When the (001) surface plane of Li1 S2 Sb1 (space group C2/c) (8.2 Å film) is calculated with PET-OMat-S (machine-learned potential), the E_surf is 0.19 J/m2. We ran PBEsol on the (112̄0) surface plane of As1 Ga1 In1 Sb1 (space group P3m1) (10.7 Å film) and found that its E_surf is 0.47 J/m2. We ran PBE on the (110) surface plane of Ge1 Hf1 Te4 (space group Cmc2₁) (7.7 Å film) (remark: doubtful: it includes the strain energy of another functional's geometry) and found that its E_surf is 0.50 J/m2. We ran r2SCAN on the (010) surface plane of Al1 Ga1 N2 (space group Cm) (4.8 Å film) (remark: doubtful: it includes the strain energy of another functional's geometry) and found that its E_surf is 2.29 J/m2. When the (110) surface of rock-salt PbSe (space group Fm-3m) (8.7 Å film) is calculated with r2SCAN (remark: doubtful: it includes the strain energy of another functional's geometry), the E_surf is 0.31 J/m2. When the (100) surface of CrMn2Se3 (space group Immm) (5.6 Å film) is calculated with PET-OMat-S (machine-learned potential), the E_surf is 0.64 J/m2. We ran r2SCAN on the (010) surface of MgCdZn2O4 (space group Amm2) (4.0 Å film) and found that its E_surf is 2.85 J/m2. We ran PET-OMat-S (machine-learned potential) on the (110) surface plane of F6 K2 Mg1 Mn1 (space group C2/m) (9.3 Å film) (remark: doubtful: the cells may differ in a second way, such as a distortion that only some of them made, so their differences needn't come from the stated change) and found that its E_surf is 0.36 J/m2. We ran optB88-vdW on the (100) surface of In2SbAs (space group P-4m2) (20.4 Å film) (remark: doubtful: it includes the strain energy of another functional's geometry) and found that its E_surf is 0.52 J/m2. When the (112̄0) surface plane of Nb1 P2 Ta1 (space group P6̄m2) (4.9 Å film) is calculated with PET-OMAD-S (machine-learned potential), the E_surf is 2.36 J/m2. When the (112̄0) surface plane of Ba1 F1 N1 Sr1 (space group R3m) (3.8 Å film) is calculated with PBE+D4 (remark: doubtful: it includes the strain energy of another functional's geometry), the E_surf is 0.57 J/m2. We ran PET-OMAD-S (machine-learned potential) on the (112̄0) surface plane of Al2 As1 Ga2 Sb3 (space group R3m) (4.3 Å film) and found that its E_surf is 0.50 J/m2. We ran r2SCAN on the (101̄1) surface plane of ilmenite-type NaNbO₃ (17.9 Å film) (remark: doubtful: it includes the strain energy of another functional's geometry) and found that its E_surf is 0.73 J/m2. We ran PBE+D3(BJ) on the (110) surface plane of Ca2 N2 Zn1 (space group I4/mmm) (10.0 Å film) (remark: doubtful: it includes the strain energy of another functional's geometry) and found that its E_surf is 0.89 J/m2. When the (001) surface plane of rock-salt LaP (space group Fm3̄m) (9.1 Å film) is calculated with PBEsol (remark: doubtful: it includes the strain energy of another functional's geometry), the E_surf is 0.70 J/m2. We ran PBE on the (100) surface plane of t-HfO₂ (14.2 Å film) (remark: doubtful: it includes the strain energy of another functional's geometry) and found that its E_surf is 1.02 J/m2. We ran PBE on the (112̄0) surface plane of S1 Se1 Zn2 (space group P3m1) (5.8 Å film) (remark: doubtful: it includes the strain energy of another functional's geometry) and found that its E_surf is 0.41 J/m2. We ran PET-OMAD-S (machine-learned potential) on the (100) surface of BeCdSn2P4 (space group I-4) (11.3 Å film) and found that its E_surf is 0.80 J/m2. We ran PBE on the (112̄0) surface plane of Mg1 O2 Zn1 (space group R3̄m) (7.5 Å film) (remark: doubtful: it includes the strain energy of another functional's geometry) and found that its E_surf is 2.01 J/m2. We ran PBE on the (112̄0) surface plane of wurtzite GaP (space group P6₃mc) (3.8 Å film) (remark: doubtful: it includes the strain energy of another functional's geometry) and found that its E_surf is 0.59 J/m2. Experimentally, GaP (zinc-blende, F-43m) has a surface energy of 1.9 J/m² ((110) face). When the (010) surface of MgSnO2 (space group P21/m) (7.0 Å film) is calculated with r2SCAN (remark: doubtful: it includes the strain energy of another functional's geometry), the E_surf is 0.86 J/m2. When the (101̄0) surface plane of Fe1 Pd1 (space group P6₃/mmc) (9.2 Å film) is calculated with MEAM (force field), the E_surf is 1.83 J/m2. We ran PBE on the (010) surface of BaS2 (space group C2/c) (4.8 Å film) and found that its E_surf is 0.39 J/m2. We ran PBEsol on the (100) surface plane of Ir1 La1 Si3 (space group I4mm) (8.6 Å film) (remark: doubtful: it includes the strain energy of another functional's geometry) and found that its E_surf is 1.45 J/m2. When the (100) surface plane of Co2 Ge1 Si1 (space group C2/m) (5.8 Å film) is calculated with MACE-MPA-0 (machine-learned potential), the E_surf is 1.67 J/m2. We ran PET-MAD-S 1.6 (machine-learned potential) on the (112̄0) surface plane of Cd1 Mg1 Se5 Zn3 (space group R3m) (8.2 Å film) and found that its E_surf is 0.39 J/m2. When the (110) surface of HfZrZn (space group I4mm) (11.4 Å film) is calculated with MACE-MPA-0 (machine-learned potential), the E_surf is 1.63 J/m2. When the (112̄0) surface plane of Pb1 S1 Se1 Sn1 (space group R3m) (12.6 Å film) is calculated with rVV10 (remark: doubtful: it includes the strain energy of another functional's geometry), the E_surf is 0.44 J/m2. When the (010) surface plane of Fe2 Ge1 S2 Se1 (space group Pc) (11.2 Å film) is calculated with MACE-MPA-0 (machine-learned potential), the E_surf is 0.93 J/m2. When the (001) surface of Th2CeO6 (space group Immm) (17.5 Å film) is calculated with PBEsol+U (remark: doubtful: it includes the strain energy of another functional's geometry), the E_surf is 1.34 J/m2. When the (110) surface of ScYN2 (space group P4/mmm) (9.4 Å film) is calculated with vdW-DF-C09 (remark: doubtful: it includes the strain energy of another functional's geometry), the E_surf is 1.32 J/m2. We ran r2SCAN+SOC on the (111) surface plane of Ga3 Ti1 (space group Pm3̄m) (11.4 Å film) (remark: doubtful: it includes the strain energy of another functional's geometry) and found that its E_surf is 0.43 J/m2.